Relaxed structures from a DFT study of these cases:
- an O vacancy with added H near the interface of HfO2/SiO2 on Si(001) (model 2)
- an O vacancy near the interface of HfO2/SiO2 on Si(001) (model 2)

They can include metastable forms and reference structures, such as a clean host or a free molecule. Learned potentials proposed many of the starting structures, and made any amorphous part.

A periodic cell (H5Hf33O130Si122, charge +1), relaxed in r2SCAN:
290
Lattice="10.8885 0 0 0 10.8885 0 -0.2638 -0.329 39.0348" pbc="T T T"
O 7.956 8.029 0.2
O 2.753 8.107 0.245
O 2.67 2.618 0.351
Si 7.366 1.668 0.638
Si 1.664 6.931 0.589
Si 9.032 9.215 0.564
Si 1.579 1.468 0.744
Si 8.982 3.481 0.727
Si 6.844 6.922 0.682
Si 3.85 9.231 0.742
Si 3.756 3.751 0.799
Si 10.789 8.064 1.737
Si 5.474 2.566 1.862
Si 8.035 5.282 1.916
Si 10.779 2.579 1.971
Si 2.678 10.77 2.045
Si 8.104 10.804 2.048
Si 2.631 5.356 2.07
Si 5.374 8.077 2.087
Si 9.47 6.688 3.207
Si 4.099 1.25 3.321
Si 6.703 3.964 3.335
Si 1.225 9.384 3.273
Si 9.524 1.198 3.404
Si 1.217 3.993 3.354
Si 4.029 6.677 3.414
Si 6.705 9.483 3.406
Si 2.675 2.625 4.648
Si 8.122 8.056 4.639
Si 8.107 2.607 4.682
Si 5.375 5.303 4.744
Si 10.771 5.37 4.691
Si 2.611 8.059 4.678
Si 10.851 10.727 4.742
Si 5.356 10.805 4.777
Si 1.337 1.246 6.037
Si 6.757 6.702 6.037
Si 6.747 1.277 6.083
Si 3.998 3.963 6.088
Si 9.439 3.991 6.059
Si 1.271 6.702 6.059
Si 3.966 9.415 6.072
Si 9.452 9.393 6.075
Si -0.04 2.623 7.379
Si 2.635 5.345 7.425
Si 8.088 5.351 7.429
Si 5.362 8.047 7.397
Si 10.817 8.05 7.441
Si 8.091 10.782 7.424
Si 5.39 2.626 7.451
Si 2.646 10.786 7.451
Si 9.468 1.287 8.745
Si 4.03 1.25 8.791
Si 1.3 3.97 8.791
Si 6.741 4.009 8.821
Si 4.001 6.702 8.794
Si 9.454 6.695 8.798
Si 1.271 9.425 8.81
Si 6.716 9.407 8.77
Si 2.694 2.624 10.149
Si 10.807 5.322 10.143
Si 8.082 8.061 10.142
Si 5.375 10.769 10.143
Si 10.768 10.801 10.126
Si 8.164 2.667 10.151
Si 5.351 5.348 10.179
Si 2.647 8.068 10.174
Si 1.275 1.265 11.434
Si 6.78 1.271 11.422
Si 1.244 6.688 11.501
Si 6.731 6.71 11.523
Si 4.013 9.437 11.541
Si 9.384 9.473 11.508
Si 4.04 3.962 11.577
Si 9.507 4.014 11.605
Si 2.578 -0.072 12.824
Si 10.735 8.082 12.811
Si 8.033 -0.03 12.894
Si 0.051 2.611 12.9
Si 5.518 2.57 12.871
Si 2.606 5.337 12.876
Si 8.06 5.361 12.943
Si 5.416 8.095 12.897
Si 3.999 1.277 14.133
Si 9.535 1.26 14.197
Si 4.047 6.663 14.151
Si 1.249 9.383 14.163
Si 9.24 6.933 14.252
Si 6.6 9.595 14.33
Si 1.469 3.859 14.367
Si 6.857 3.892 14.376
O 10.185 6.139 15.325
Si 5.026 4.945 15.394
Si 2.763 8.118 15.429
Si 3.484 3.132 15.47
Si 10.639 10.564 15.509
Si 8.206 8.578 15.649
Si 4.794 10.525 15.586
Si 8.54 2.721 15.723
Si 0.004 4.802 15.899
O 3.791 9.281 16
O 9.461 9.552 16.087
O 9.698 3.748 16.345
O 2.018 7.284 16.636
H 0.402 0.289 16.703
H 5.26 5.31 16.823
O 5.019 0.378 17.034
O 8.037 1.84 17.018
O 3.817 2.736 17.066
O 7.515 8.244 17.126
Si 1.118 6.178 17.422
Si 4.616 1.653 17.952
O -0.067 7.012 18.194
Si 7.542 1.313 18.463
O 2.095 5.422 18.522
O 7.523 10.569 18.521
Si 7.533 8.95 18.582
O 6.052 1.963 18.686
O 3.761 7.375 19.046
O 3.533 1.441 19.177
O 8.846 8.401 19.395
O 4.146 9.9 19.363
H 10.098 3.92 19.542
O 6.263 8.381 19.461
O 8.575 1.838 19.617
Si 10.314 7.702 19.551
Si 3.023 6.07 19.667
Si 4.688 8.455 19.823
Si 3.607 0.245 20.226
O 4.195 5.139 20.241
O 0.556 8.6 20.225
O 10.299 3.654 20.448
O 9.956 6.438 20.593
O 6.809 5.672 20.832
Si 9.531 2.179 20.876
O 1.983 6.439 20.903
O 2.191 10.669 20.932
O 10.7 1.048 21.059
Si 5.389 5.067 21.331
O 4.195 8.312 21.386
O 4.547 0.581 21.484
O 5.493 3.513 21.723
Hf 1.951 8.432 21.675
O 6.977 10.375 21.669
Hf 8.258 6.617 21.751
Si 1.02 0.444 21.951
Hf 0.329 5.367 21.998
O 9.126 8.555 22.206
O 8.734 2.368 22.252
Si 5.691 0.119 22.48
Si 7.735 9.298 22.631
O 6.84 7.902 22.651
O 0.678 9.9 22.677
O 5.055 5.772 22.8
O 0.06 3.613 22.876
O 9.247 5.405 22.912
O 1.672 1.478 22.953
O 0.544 7.26 22.984
O 2.07 5.022 23.192
O 6.121 1.396 23.396
O 2.897 8.12 23.5
Hf 4.927 7.676 23.641
Hf 5.443 3.366 23.653
O 5.409 9.905 23.666
Hf 9.184 3.362 23.938
O 8.214 10.056 23.984
Hf 1.643 3.149 24.092
Hf 10.338 8.857 24.073
O 7.233 3.953 24.24
O 3.666 2.72 24.296
Hf 1.975 6.565 24.553
O 8.929 7.723 25.001
Hf 6.737 0.341 25.19
O -0.106 2.429 25.168
O 3.827 6.54 25.217
O 8.292 1.845 25.25
O 0.567 5.209 25.277
O 6.157 7.479 25.309
O 0.091 10.26 25.408
O 0.645 7.823 25.628
O 5.221 4.319 25.846
O 9.088 4.458 25.922
O 5.822 1.931 25.991
O 2.07 3.392 26.106
Hf 9.94 6.326 26.133
Hf 9.818 0.827 26.275
Hf 3.908 2.666 26.424
Hf 7.177 3.565 26.373
O 5.746 10.013 26.436
Hf 7.455 8.525 26.518
O 8.247 10.441 26.495
Hf 5.179 6.226 26.777
Hf 0.246 3.709 27.017
O 3.322 0.873 27.174
Hf 1.236 9.457 27.191
O 3.102 8.699 27.277
O 6.873 5.204 27.508
O 8.936 7.515 27.509
O 9.737 2.332 27.659
O -0.127 5.549 27.845
O 0.045 0.051 27.879
O 6.205 7.735 27.887
Hf 4.526 10.036 28.138
O 3.812 6.077 28.234
O 7.205 2.743 28.258
O 3.867 3.356 28.326
O 1.136 2.666 28.486
O 0.745 8.049 28.498
O 6.464 10.036 29.088
Hf 2.839 1.696 29.151
Hf 2.722 7.584 29.239
O 2.348 10.218 29.151
Hf 9.911 7.125 29.318
O 4.643 0.796 29.357
Hf 10.482 1.369 29.443
Hf 7.176 4.451 29.506
O 8.609 0.709 29.59
Hf 6.612 1.232 29.559
O 8.891 5.409 29.715
O 4.406 8.547 29.67
Hf 4.108 4.636 30.001
O 5.913 5.949 29.972
Hf 6.354 8.054 29.971
O 8.499 8.354 30.119
O 5.677 3.132 30.254
O 1.426 1.223 30.509
O 2.693 5.936 30.497
O 2.909 3.142 30.809
O 10.486 10.414 30.774
O 10.47 2.833 31.025
O -0.162 6.437 31.002
O 1.858 8.198 31.031
Hf 1.614 10.167 31.185
Hf 8.511 10.291 31.25
O 7.856 3.79 31.352
O 7.056 1.086 31.492
Hf 9.703 4.708 31.562
O 6.743 9.235 31.675
Hf 1.362 2.691 32.026
O 3.372 10.408 32.024
O 4.936 4.677 32.122
Hf 1.563 6.52 32.243
Hf 6.167 2.839 32.324
O 0.817 4.572 32.461
O 5.476 7.363 32.474
O 1.108 0.704 32.913
O 4.763 1.551 32.904
Si 4.782 5.985 33.102
Si 6.189 8.704 33.117
O 8.852 10.34 33.212
Si 4.188 0.102 33.283
O 9.012 5.388 33.259
O 3.229 6.29 33.304
O 0.605 7.624 33.566
O 5.238 9.835 33.758
O 7.414 8.42 34.141
O 6.588 3.345 34.168
Si 1.659 0.909 34.429
O 1.591 2.61 34.359
O 5.648 5.787 34.437
O 3.146 0.33 34.541
Si 8.553 9.536 34.594
Si 9.263 5.16 34.831
O 10.212 3.829 34.971
Si 0.061 7.663 35.076
Si 6.419 4.572 35.189
O 9.929 8.918 35.201
Si 0.819 3.582 35.513
O 10.062 6.379 35.49
O 0.759 0.403 35.652
O 1.652 4.921 35.74
O 7.899 5.005 35.67
O 7.902 10.394 35.819
O 1.355 7.562 36.081
O 5.502 4.303 36.485
Si 1.951 6.19 36.737
O 0.747 2.683 36.849
O 3.568 6.209 36.914
Si 0.232 1.149 37.008
O 9.52 1.106 37.073
Si 8.35 0.001 37.297
Si 4.703 5.221 37.548
O 7.127 0.708 38.115
O 1.17 5.915 38.144
O 9 9.675 38.175
O 0.848 0.493 38.339
H 9.101 3.538 38.377
O 5.774 6.095 38.386
O 3.95 4.145 38.464
H 4.219 9.501 38.573

A periodic cell (H5Hf33O130Si122, charge +1), relaxed in r2SCAN:
290
Lattice="10.8885 0 0 0 10.8885 0 -0.2638 -0.329 39.0348" pbc="T T T"
O 7.944 7.991 0.179
O 2.734 8.069 0.234
O 2.654 2.579 0.335
Si 9.015 9.181 0.543
Si 7.344 1.633 0.624
Si 1.644 6.894 0.575
Si 1.564 1.428 0.726
Si 8.963 3.443 0.706
Si 6.834 6.885 0.665
Si 3.836 9.192 0.719
Si 3.737 3.714 0.778
Si 10.769 8.025 1.717
Si 5.453 2.527 1.839
Si 10.76 2.537 1.945
Si 8.019 5.242 1.896
Si 2.611 5.315 2.049
Si 2.663 10.729 2.023
Si 8.083 10.763 2.026
Si 5.358 8.037 2.064
Si 9.454 6.642 3.186
Si 1.209 9.341 3.246
Si 4.082 1.208 3.297
Si 1.198 3.947 3.327
Si 6.684 3.921 3.308
Si 9.507 1.153 3.376
Si 4.012 6.633 3.386
Si 6.689 9.439 3.384
Si 2.652 2.579 4.619
Si 8.086 2.557 4.648
Si 2.593 8.012 4.647
Si 8.103 8.007 4.614
Si 5.353 5.256 4.714
Si 10.752 5.317 4.666
Si 10.831 10.68 4.712
Si 5.337 10.758 4.75
Si 1.315 1.196 6.006
Si 9.416 3.931 6.026
Si 6.736 6.649 6.006
Si 1.255 6.652 6.023
Si 9.436 9.343 6.044
Si 3.95 9.365 6.039
Si 6.731 1.228 6.052
Si 3.976 3.916 6.055
Si 5.368 2.576 7.41
Si 10.816 2.558 7.35
Si 2.615 5.298 7.391
Si 8.067 5.292 7.391
Si 5.343 7.994 7.364
Si 10.799 7.994 7.404
Si 2.624 10.733 7.41
Si 8.073 10.727 7.391
Si 4.008 1.198 8.742
Si 9.448 1.211 8.731
Si 1.261 3.924 8.738
Si 6.703 9.348 8.733
Si 6.719 3.952 8.779
Si 9.43 6.638 8.753
Si 3.983 6.653 8.763
Si 1.257 9.365 8.768
Si 2.652 2.575 10.074
Si 8.126 2.601 10.113
Si 5.343 5.301 10.137
Si 10.775 5.27 10.104
Si 2.629 8.022 10.143
Si 8.067 7.995 10.106
Si 5.351 10.709 10.086
Si 10.748 10.701 10.105
Si 1.26 1.197 11.361
Si 6.751 1.186 11.38
Si 3.998 3.913 11.482
Si 1.219 6.637 11.458
Si 6.721 6.656 11.498
Si 9.389 9.344 11.51
Si 4.01 9.388 11.506
Si 9.462 3.959 11.553
Si 2.577 -0.104 12.765
Si 0.014 2.538 12.796
Si 5.427 2.504 12.755
Si 2.592 5.291 12.794
Si 8.021 10.752 12.832
Si 8.046 5.316 12.926
Si 5.409 8.048 12.874
Si 10.733 7.955 12.871
Si 9.49 1.192 14.097
Si 3.955 1.266 14.1
Si 3.992 6.644 14.109
Si 1.252 9.375 14.107
Si 6.702 3.838 14.224
Si 1.349 3.87 14.232
Si 6.653 9.498 14.326
Si 9.338 6.702 14.383
Si 4.941 4.908 15.332
Si 3.362 3.134 15.424
Si 10.524 4.933 15.409
Si 2.796 8.187 15.387
Si 10.641 10.56 15.444
Si 8.361 2.681 15.484
Si 4.861 10.554 15.551
Si 8.272 8.489 15.703
O 3.853 9.318 15.946
O 9.409 3.851 15.956
O 9.513 9.506 16.042
H 0.394 0.322 16.624
O 2.064 7.469 16.658
H 5.251 5.24 16.754
O 0.431 5.316 16.765
O 8.021 1.896 16.913
O 5.07 0.426 17.009
O 3.746 2.72 17.009
O 7.547 8.364 17.199
Si 1.188 6.466 17.549
Si 4.597 1.698 17.914
Si 7.51 1.424 18.349
O 0.02 7.326 18.26
O 6.055 2.086 18.621
O 2.158 5.635 18.56
Si 7.588 9.087 18.646
O 7.592 10.73 18.599
H 9.11 2.915 18.851
O 3.873 7.485 19.11
O 3.572 1.511 19.181
O 8.738 2.204 19.407
O 8.917 8.627 19.442
O 4.216 10.004 19.436
O 6.339 8.528 19.542
Si 10.353 7.897 19.649
Si 3.088 6.207 19.732
Si 4.763 8.568 19.913
Si 3.645 0.351 20.276
O 4.227 5.22 20.273
O 0.589 8.778 20.336
O 10.47 3.868 20.531
O 9.96 6.604 20.624
O 6.839 5.787 20.846
O 2.035 6.569 20.947
O 2.232 -0.112 20.974
Si 9.768 2.488 20.981
O -0.136 1.187 21.061
Si 5.439 5.142 21.341
O 4.581 0.715 21.527
O 4.262 8.401 21.466
O 5.559 3.586 21.719
O 6.99 10.48 21.721
Hf 8.29 6.704 21.806
Hf 1.972 8.514 21.764
Hf 0.3 5.308 21.902
Si 1.053 0.543 21.98
O 8.726 2.495 22.189
O 9.134 8.651 22.242
Si 5.709 0.235 22.538
O 6.854 7.987 22.692
Si 7.742 9.388 22.677
O 0.687 10.021 22.727
O 5.093 5.805 22.835
O 9.277 5.454 22.915
O 1.707 1.576 22.978
O 0.037 3.639 22.981
O 0.583 7.362 23.002
O 2.043 5.052 23.163
O 6.125 1.504 23.466
O 2.932 8.216 23.574
Hf 5.433 3.503 23.66
Hf 4.943 7.738 23.675
O 5.427 10.006 23.713
Hf 9.17 3.388 23.987
O 8.216 10.127 24.037
Hf 1.65 3.218 24.147
Hf 10.371 8.9 24.093
O 3.691 2.791 24.327
O 7.232 4.005 24.279
Hf 1.969 6.598 24.53
O 8.949 7.767 25.016
Hf 6.728 0.382 25.237
O -0.101 2.453 25.22
O 3.832 6.55 25.208
O 8.298 1.883 25.274
O 0.62 5.233 25.325
O 6.164 7.516 25.331
O 0.112 10.287 25.454
O 0.661 7.846 25.649
O 5.232 4.345 25.871
O 9.106 4.499 25.931
O 5.847 1.94 26.125
Hf 9.971 6.367 26.148
O 2.078 3.396 26.159
Hf 9.827 0.854 26.307
Hf 3.923 2.677 26.448
Hf 7.182 3.596 26.413
Hf 7.469 8.558 26.541
O 5.748 10.024 26.463
O 8.244 10.481 26.541
Hf 5.175 6.255 26.788
Hf 0.253 3.734 27.054
O 3.307 0.883 27.187
Hf 1.256 9.493 27.219
O 3.116 8.708 27.302
O 6.87 5.234 27.538
O 8.947 7.538 27.523
O 9.74 2.36 27.69
O 0.058 0.084 27.91
O -0.128 5.582 27.872
O 6.212 7.756 27.904
O 3.817 6.089 28.248
Hf 4.535 10.049 28.162
O 7.242 2.785 28.302
O 3.87 3.366 28.347
O 1.133 2.703 28.532
O 0.753 8.077 28.519
O 6.469 10.054 29.113
Hf 2.834 1.705 29.164
O 2.356 10.24 29.167
Hf 9.922 7.14 29.334
Hf 2.727 7.594 29.253
O 4.647 0.82 29.366
Hf 10.479 1.393 29.469
Hf 7.179 4.478 29.539
O 8.61 0.721 29.606
Hf 6.617 1.255 29.569
O 8.896 5.429 29.741
O 4.407 8.561 29.691
Hf 4.108 4.644 30.018
O 5.904 5.969 29.999
Hf 6.353 8.064 29.986
O 8.499 8.366 30.133
O 5.679 3.148 30.272
O 1.424 1.235 30.526
O 2.692 5.944 30.51
O 2.913 3.149 30.831
O 10.486 10.42 30.787
O -0.157 6.452 31.021
O 1.867 8.209 31.049
O 10.466 2.845 31.055
Hf 1.614 10.178 31.198
Hf 8.509 10.292 31.249
O 7.857 3.809 31.38
O 7.051 1.097 31.502
Hf 9.705 4.724 31.586
O 6.736 9.242 31.69
Hf 1.364 2.7 32.042
O 3.374 10.422 32.036
O 4.933 4.681 32.142
Hf 6.166 2.842 32.337
Hf 1.569 6.529 32.256
O 0.82 4.582 32.48
O 5.466 7.368 32.493
O 1.104 0.701 32.917
O 4.765 1.558 32.936
Si 4.779 5.988 33.121
Si 6.184 8.707 33.129
O 8.856 10.332 33.213
Si 4.188 0.106 33.301
O 9.011 5.405 33.282
O 3.226 6.292 33.33
O 0.601 7.624 33.581
O 5.235 9.838 33.776
O 7.412 8.412 34.146
O 6.61 3.347 34.175
Si 1.65 0.901 34.431
O 1.579 2.602 34.367
O 5.649 5.787 34.454
O 3.138 0.326 34.556
Si 8.552 9.528 34.59
Si 9.257 5.163 34.851
O 10.197 3.824 34.983
Si 0.057 7.66 35.089
Si 6.423 4.569 35.196
O 9.922 8.912 35.215
Si 0.805 3.571 35.518
O 10.064 6.374 35.515
O 0.737 0.391 35.643
O 1.645 4.907 35.734
O 7.894 5.011 35.695
O 7.892 10.39 35.808
O 1.354 7.556 36.092
O 5.492 4.274 36.477
Si 1.942 6.174 36.731
O 0.732 2.667 36.853
O 3.558 6.188 36.912
Si 0.215 1.132 37.001
O 9.503 1.093 37.082
Si 8.335 -0.019 37.287
Si 4.687 5.189 37.536
O 7.104 0.678 38.103
O 1.152 5.881 38.132
O 8.983 9.649 38.16
O 0.836 0.456 38.321
H 9.077 3.503 38.356
O 3.93 4.111 38.446
O 5.759 6.058 38.376
H 4.203 9.458 38.547

A periodic cell (H5Hf33O130Si122, net moment 1 μB), relaxed in r2SCAN:
290
Lattice="10.8885 0 0 0 10.8885 0 -0.2638 -0.329 39.0348" pbc="T T T"
O 7.953 7.967 0.199
O 2.739 8.053 0.27
O 2.675 2.556 0.357
Si 9.021 9.165 0.524
Si 7.36 1.615 0.607
Si 1.651 6.872 0.569
Si 6.835 6.859 0.647
Si 1.579 1.398 0.692
Si 8.979 3.427 0.687
Si 3.851 9.172 0.714
Si 3.748 3.704 0.771
Si 10.775 8.005 1.721
Si 5.468 2.505 1.838
Si 10.772 2.51 1.928
Si 8.028 5.216 1.889
Si 2.673 10.708 2.018
Si 8.091 10.744 2.025
Si 2.614 5.294 2.059
Si 5.368 8.011 2.066
Si 9.461 6.616 3.176
Si 1.22 9.319 3.239
Si 4.093 1.184 3.286
Si 1.206 3.914 3.317
Si 6.696 3.897 3.303
Si 9.52 1.13 3.365
Si 4.021 6.609 3.384
Si 6.702 9.41 3.375
Si 2.662 2.547 4.621
Si 8.096 2.53 4.649
Si 8.113 7.975 4.617
Si 5.364 5.226 4.715
Si 10.759 5.286 4.662
Si 2.6 7.987 4.651
Si 5.347 10.73 4.746
Si 10.84 10.653 4.71
Si 1.324 1.164 6.004
Si 6.741 1.195 6.047
Si 9.428 3.902 6.023
Si 1.261 6.619 6.017
Si 6.746 6.617 6.005
Si 3.962 9.336 6.033
Si 9.447 9.311 6.04
Si 3.986 3.884 6.051
Si 5.375 2.541 7.414
Si 10.825 2.526 7.353
Si 2.622 5.263 7.393
Si 8.077 5.258 7.396
Si 5.351 7.962 7.367
Si 10.804 7.957 7.409
Si 2.633 10.698 7.413
Si 8.082 10.692 7.393
Si 4.017 1.16 8.743
Si 9.457 1.175 8.727
Si 1.271 3.889 8.738
Si 6.713 9.313 8.733
Si 6.732 3.911 8.776
Si 3.992 6.617 8.759
Si 9.436 6.601 8.759
Si 1.269 9.324 8.765
Si 2.659 2.535 10.081
Si 8.136 2.557 10.122
Si 10.781 5.228 10.113
Si 5.354 5.262 10.135
Si 2.636 7.977 10.148
Si 8.068 7.958 10.118
Si 5.362 10.672 10.097
Si 10.759 10.663 10.104
Si 6.763 1.145 11.391
Si 1.263 1.158 11.362
Si 4.015 3.872 11.475
Si 1.227 6.593 11.461
Si 6.724 6.61 11.504
Si 4.018 9.344 11.505
Si 9.397 9.313 11.506
Si 9.47 3.912 11.56
Si 0.014 2.481 12.82
Si 5.444 2.475 12.768
Si 2.599 5.232 12.793
Si 2.584 10.743 12.768
Si 8.051 5.268 12.938
Si 10.736 7.917 12.867
Si 5.405 7.997 12.887
Si 8.034 10.712 12.852
Si 3.975 1.217 14.085
Si 9.484 1.155 14.135
Si 3.983 6.585 14.111
Si 1.252 9.336 14.095
Si 1.382 3.798 14.232
Si 6.725 3.793 14.25
Si 6.671 9.434 14.321
Si 9.351 6.658 14.37
Si 4.957 4.872 15.341
Si 10.562 4.897 15.397
Si 2.773 8.127 15.393
Si 3.41 3.072 15.455
Si 4.876 10.49 15.539
Si 10.647 10.507 15.461
Si 8.372 2.639 15.572
Si 8.277 8.417 15.732
O 9.433 3.835 15.901
O 3.868 9.245 15.863
O 9.529 9.43 16.006
H 0.412 0.252 16.636
O 0.516 5.299 16.695
O 2.032 7.485 16.673
H 5.264 5.231 16.753
O 5.036 0.336 16.972
O 8.019 1.885 16.954
O 3.835 2.655 16.997
O 7.549 8.26 17.188
Si 1.193 6.439 17.582
Si 4.638 1.592 17.94
O -0.025 7.231 18.256
O 7.597 10.653 18.437
Si 7.622 1.393 18.47
O 2.192 5.613 18.534
O 6.073 1.917 18.634
Si 7.596 9.051 18.637
O 3.55 1.417 19.137
H 6.277 4.212 19.055
O 3.969 7.375 19.129
O 8.951 8.624 19.381
O 4.213 9.931 19.425
O 8.671 1.98 19.543
O 6.36 8.51 19.542
Si 10.338 7.842 19.663
Si 3.138 6.116 19.75
Si 4.785 8.51 19.944
O 4.217 5.03 20.184
Si 3.647 0.282 20.276
O 0.615 8.706 20.29
Si 5.809 4.65 20.369
O 10.455 3.807 20.553
O 9.902 6.583 20.636
Si 9.672 2.391 20.821
O 6.829 5.865 20.761
O 2.071 6.512 20.929
O 2.235 -0.168 20.964
O -0.119 1.153 21.004
O 4.588 0.717 21.488
O 5.785 3.545 21.534
O 4.247 8.382 21.476
O 6.987 10.516 21.706
Hf 8.217 6.689 21.84
Hf 1.968 8.463 21.77
Si 1.036 0.521 21.942
Hf 0.241 5.233 21.872
O 8.771 2.432 22.169
O 9.087 8.652 22.205
Si 5.725 0.317 22.541
O 6.817 8.012 22.698
Si 7.705 9.41 22.667
O 0.669 9.996 22.694
O 1.718 1.545 22.943
O 9.219 5.4 22.894
O 0.016 3.65 23.034
O 0.548 7.349 22.979
O 2.014 5.033 23.146
O 5.093 5.811 23.139
Hf 5.401 3.859 23.439
O 6.115 1.573 23.471
O 2.909 8.164 23.57
Hf 4.931 7.674 23.677
O 5.454 10.079 23.712
Hf 9.109 3.328 23.916
Hf 10.339 8.88 24.04
O 8.215 10.112 24.038
Hf 1.653 3.185 24.104
O 3.748 2.956 24.245
O 7.188 4.014 24.259
Hf 1.946 6.56 24.523
O 8.916 7.727 24.969
Hf 6.677 0.419 25.197
O -0.129 2.406 25.19
O 8.262 1.883 25.273
O 6.136 7.503 25.348
O 0.617 5.212 25.36
O 3.719 6.569 25.369
O 0.082 10.253 25.419
O 0.622 7.823 25.633
O 5.239 4.386 25.921
O 9.088 4.468 25.912
O 2.053 3.301 26.121
Hf 9.933 6.335 26.117
O 5.844 1.916 26.231
Hf 9.809 0.833 26.267
Hf 3.969 2.765 26.342
Hf 7.162 3.595 26.38
O 5.726 10.027 26.449
Hf 7.482 8.574 26.473
O 8.224 10.484 26.528
Hf 5.167 6.287 26.8
Hf 0.219 3.709 26.991
O 3.348 0.971 27.234
O 3.103 8.792 27.246
Hf 1.2 9.41 27.157
O 8.966 7.564 27.49
O 6.889 5.239 27.551
O 9.739 2.316 27.668
O 0.076 0.054 27.879
O 10.687 5.545 27.859
O 6.272 7.774 27.88
Hf 4.506 10.133 28.111
O 7.264 2.805 28.315
O 3.886 3.503 28.287
O 3.835 6.203 28.318
O 1.109 2.753 28.52
O 0.755 7.998 28.492
Hf 2.901 1.898 29.103
O 6.489 10.125 29.081
O 2.318 10.033 29.206
Hf 9.935 7.105 29.287
Hf 2.73 7.73 29.297
O 4.609 0.843 29.428
Hf 10.524 1.387 29.418
Hf 7.179 4.497 29.51
O 8.625 0.773 29.648
Hf 6.606 1.277 29.553
O 4.463 8.636 29.668
O 8.891 5.427 29.767
Hf 6.398 8.125 29.892
Hf 4.136 4.787 29.992
O 5.945 6.038 30.017
O 8.556 8.42 30.088
O 5.651 3.214 30.258
O 1.519 1.261 30.457
O 2.738 6.052 30.574
O 2.904 3.287 30.785
O 10.514 10.474 30.797
O 10.503 2.855 31.023
O -0.155 6.425 31.015
O 1.809 8.231 31.119
Hf 1.645 10.203 31.162
Hf 8.537 10.298 31.205
O 7.85 3.804 31.389
O 6.987 1.113 31.501
Hf 9.699 4.705 31.578
O 6.777 9.194 31.686
Hf 1.399 2.731 31.982
O 3.386 10.386 32.072
O 4.942 4.756 32.157
Hf 6.137 2.875 32.292
Hf 1.55 6.523 32.261
O 0.805 4.572 32.512
O 5.343 7.446 32.641
O 1.136 0.763 32.893
O 4.661 1.647 32.9
Si 6.173 8.755 33.131
Si 4.725 6.017 33.178
O 8.879 10.333 33.203
Si 4.193 0.16 33.284
O 9.018 5.384 33.307
O 3.162 6.238 33.423
O 0.56 7.59 33.616
O 5.325 9.978 33.769
O 6.587 3.324 34.171
O 7.394 8.435 34.168
Si 1.673 0.929 34.404
O 1.605 2.62 34.403
O 5.607 5.772 34.513
O 3.15 0.342 34.571
Si 8.554 9.533 34.561
Si 9.244 5.146 34.868
O 10.186 3.81 35.047
Si 0.018 7.642 35.107
Si 6.409 4.541 35.181
O 9.894 8.903 35.253
Si 0.81 3.562 35.523
O 0.733 0.404 35.612
O 10.037 6.356 35.572
O 7.876 4.98 35.712
O 1.644 4.898 35.763
O 7.912 10.419 35.796
O 1.318 7.557 36.134
O 5.495 4.236 36.498
Si 1.93 6.173 36.72
O 0.751 2.663 36.881
O 3.547 6.191 36.94
Si 0.241 1.127 36.974
O 9.531 1.086 37.141
Si 8.356 -0.024 37.263
Si 4.685 5.178 37.508
O 7.119 0.656 38.107
O 1.159 5.861 38.148
O 8.98 9.634 38.16
O 0.876 0.429 38.296
H 9.092 3.502 38.344
O 5.753 6.051 38.373
O 3.937 4.12 38.466
H 4.217 9.43 38.54
